formula, functional, remark, Cl_Cu–V_Cu pair migration barrier along [001] [eV], Cl_Cu–V_Cu pair migration barrier along [1-50] [eV], Em^[001] (Cl interstitial/interstitialcy) [eV], Em^[1-50] (Cl interstitial/interstitialcy) [eV]
Cl diffusion along the Σ13 (510)[001] symmetric tilt grain boundary in fcc Cu, r²SCAN, this method missed its lab check, 1.14, 2.44, 0.53, 1.78